{"compound": "NH4CoCl3", "space_group": "P63", "method": "r2SCAN+rVV10", "formation energy from the elements [eV per atom]": -0.8}